Computed values

| Formula | Space group | Functional | Result |
|---|---|---|---|
| rhombohedral RuNi2NaO6 | R3, rhombohedral | r2SCAN+U | first-neighbor distance r(Ni–O) 1.86 Å; first-neighbor distance r(Ru–O) 1.93 Å; first-neighbor distance r(Na–O) 2.18 Å |
| monoclinic manganese(III) orthophosphate (MnPO4) | C2/c, monoclinic | r2SCAN+U | first-neighbor distance r(P–O) 1.52 Å; first-neighbor distance r(Mn–O) 1.87 Å |
| triclinic C22H32CdN12O10 | P-1, triclinic | r2SCAN+rVV10 | first-neighbor distance r(O–H) 0.98 Å; first-neighbor distance r(C–H) 1.08 Å; first-neighbor distance r(C–O) 1.23 Å; nearest-neighbour spacing d(N–N) 1.31 Å; first-neighbor distance r(C–N) 1.33 Å; nearest-neighbour spacing d(C–C) 1.38 Å |
| La2TaIr3Si4 | P-4m2 | DFT (r2SCAN) | first-neighbor distance r(Ir–Si) 2.43 Å; first-neighbor distance r(Ta–Si) 2.58 Å; first-neighbor distance r(La–Si) 3.19 Å |
| orthorhombic Ni5Fe7 | Cmmm, orthorhombic | DFT (r2SCAN) | first-neighbor distance r(Fe–Ni) 2.45 Å; nearest-neighbour spacing d(Fe–Fe) 2.51 Å |
| Ba2Ga2Sn3 | C2/m | DFT (r2SCAN) | nearest-neighbour spacing d(Ga–Ga) 2.55 Å; first-neighbor distance r(Ga–Sn) 2.77 Å; first-neighbor distance r(Ba–Ga) 3.50 Å |
| NiBi | Cmcm | DFT (r2SCAN) | nearest-neighbour spacing d(Ni–Ni) 2.52 Å; first-neighbor distance r(Ni–Bi) 2.81 Å |
| tetragonal PdRuNb6 | I4/mmm, tetragonal | DFT (r2SCAN) | nearest-neighbour spacing d(Nb–Nb) 2.81 Å; first-neighbor distance r(Nb–Pd) 2.81 Å; first-neighbor distance r(Nb–Ru) 2.81 Å |
| rhombohedral PaCe3K3Se8 | R-3m, rhombohedral | r2SCAN+rVV10 | first-neighbor distance r(Pa–Se) 2.88 Å; first-neighbor distance r(Ce–Se) 2.98 Å; first-neighbor distance r(K–Se) 3.32 Å |
| Ba2PdGa7 | P-4m2 | DFT (r2SCAN) | nearest-neighbour spacing d(Ga–Ga) 2.60 Å; first-neighbor distance r(Pd–Ga) 2.60 Å; first-neighbor distance r(Ba–Ga) 3.46 Å |
| wolframite-type ferric niobate | - | r2SCAN+U | first-neighbor distance r(Nb–O) 1.89 Å; first-neighbor distance r(Fe–O) 1.97 Å |
| cubic PuSrCs2O6 | Fm-3m, cubic | DFT (r2SCAN) | first-neighbor distance r(Pu–O) 1.97 Å; first-neighbor distance r(Sr–O) 2.54 Å; first-neighbor distance r(Cs–O) 3.20 Å |
| Ti3CuAl2C | Fd-3m | DFT (r2SCAN) | first-neighbor distance r(Ti–C) 2.14 Å; first-neighbor distance r(Cu–Al) 2.49 Å |
| tetragonal Ga2PdIrSr | I-4m2, tetragonal | DFT (r2SCAN) | first-neighbor distance r(Ir–Ga) 2.49 Å; first-neighbor distance r(Pd–Ga) 2.49 Å; first-neighbor distance r(Sr–Ga) 3.32 Å |
| monoclinic In4Au5 | C2/m, monoclinic | DFT (r2SCAN) | nearest-neighbour spacing d(Au–Au) 2.71 Å; first-neighbor distance r(Au–In) 2.77 Å |
| Mg2Rh3In | P4/mmm | DFT (r2SCAN) | first-neighbor distance r(Mg–Rh) 2.69 Å; first-neighbor distance r(Rh–In) 2.74 Å |
| tetragonal BiCa2 | I4/mmm, tetragonal | r2SCAN+rVV10 | first-neighbor distance r(Ca–Bi) 3.20 Å |
| Cu4Au5Ga | P4/mmm | DFT (r2SCAN) | first-neighbor distance r(Cu–Au) 2.66 Å; first-neighbor distance r(Au–Ga) 2.76 Å |
| orthorhombic TlYb2 | Pnma, orthorhombic | DFT (r2SCAN) | first-neighbor distance r(Yb–Tl) 3.13 Å |
| cubic ZnCuHf2 | Fm-3m, cubic | DFT (r2SCAN) | first-neighbor distance r(Hf–Cu) 2.82 Å; first-neighbor distance r(Hf–Zn) 2.82 Å |
| monoclinic NiFe2Zr8 | C2/m, monoclinic | DFT (r2SCAN) | first-neighbor distance r(Zr–Fe) 2.31 Å; first-neighbor distance r(Zr–Ni) 2.68 Å |
| Na2Tl3PuO6 | C2/m | DFT (r2SCAN) | first-neighbor distance r(Pu–O) 1.97 Å; first-neighbor distance r(Na–O) 2.38 Å; first-neighbor distance r(Tl–O) 2.59 Å |
| tetragonal PdRh4Ni | P4/mmm, tetragonal | DFT (r2SCAN) | first-neighbor distance r(Ni–Rh) 2.60 Å; nearest-neighbour spacing d(Rh–Rh) 2.66 Å; nearest-neighbour spacing d(Pd–Pd) 2.68 Å |
| tetragonal CuSr2O2ICl | I4mm, tetragonal | r2SCAN+rVV10 | first-neighbor distance r(Cu–O) 1.99 Å; first-neighbor distance r(Sr–O) 2.56 Å; first-neighbor distance r(Cu–Cl) 2.80 Å; first-neighbor distance r(Sr–I) 3.35 Å |